Calculated properties

DFT-r2SCAN predicts that hydrogen in an interstitial position next to boron substituting for carbon in beta-carborundum (3C polytype, charge 0, C2v symmetry, local vibrational mode: the 2nd highest of 3, a bend or wag of H across its bond to B) has a share of the mode's kinetic energy (on the defect's H) of 0.95 and an angle of the motion from a ⟨110⟩ direction (for the defect's H) of 0 degrees. DFT-r2SCAN gives Si on In's site next to a vacancy of O in bixbyite In2O3 in Ia-3 (charge +3, C1 symmetry, local vibrational mode: the 2nd highest of 4) a share of the mode's kinetic energy (on an O 1.66 Å from the defect's Si, the higher in share of 2 such) of 0.33, a share of the mode's kinetic energy (on the defect's Si) of 0.33, a share of the mode's kinetic energy (on an O 1.66 Å from the defect's Si, the lower in share of 2 such) of 0.26, a share of the mode's kinetic energy (on an O 1.69 Å from the defect's Si) of 0.04 and an angle of the motion from a ⟨100⟩ direction (for the defect's Si) of 24 degrees. DFT-r2SCAN predicts that Sc on Ga's site next to interstitial N in wurtzite GaN in P63mc (charge -1, C1 symmetry, local vibrational mode: the 2nd highest of 5) (remark: the structure may be metastable in r2SCAN) has a share of the mode's kinetic energy (on an N 1.45 Å from the defect's N) of 0.45, a share of the mode's kinetic energy (on the defect's N) of 0.40, a share of the mode's kinetic energy (on a Sc 1.98 Å from the defect's N) of 0.02, a share of the mode's kinetic energy (on a Ga 1.80 Å from the defect's N) of 0.02 and an angle of the motion from the c axis (for the defect's N) of 62 degrees. DFT-r2SCAN predicts that a carbon interstitial in diamond (carbon) (charge -2, Cs symmetry, local vibrational mode: the 2nd highest of 3 found about its light atoms) (remark: the structure may be metastable in r2SCAN) has a share of the mode's kinetic energy (on a C 1.33 Å from the defect's C) of 0.54, a share of the mode's kinetic energy (on the defect's C) of 0.15, a share of the mode's kinetic energy (on a nearby C, the higher in share of 2 such) of 0.15 and a share of the mode's kinetic energy (on a nearby C, the lower in share of 2 such) of 0.13.